First-principles data

HSE06 hybrid DFT predicts that trigonal Cs<sub>2</sub>MoF<sub>6</sub> (P-3m1) has a calculated width of the largest electronic gap close to E<sub>F</sub> of 4.013 eV, a calculated ε(lowest unoccupied) − ε(highest occupied) of 2.232 eV and a largest on-site spin moment of 1.288 μ_B.